Computed values

With PBEsol ΔSCF on r2SCAN geometries, we obtain for the molybdenum-zinc pair (Mo_In–Zn_In) in bixbyite In2O3 (charge +2, on the In site with 6 O at 2.13 to 2.23 Å, atom: Mo with 6 O at 1.81 to 2.18 Å, part of the defect) (remark: such values missed their lab check, which had only other elements; less sure, as charge may have moved towards the hole) a Mo 3d XPS chemical shift vs. Mo on the In site (q = +3) of -0.46 eV.
Calculations on the tantalum-vacancy pair (Ta_Mo–V_S) in 2H-MoS2 (P6_3/mmc, no. 194) (2H polytype, at the measured lattice, charge -1, atom: Mo with 5 S at 2.38 to 2.40 Å, 2.4 Å from the defect) with HSE06 ΔSCF on r2SCAN geometries (remark: such values missed their lab check, which had only other elements) yield an EB(Mo 3d) − EB(Mo 3d, perfect crystal) of -0.70 eV.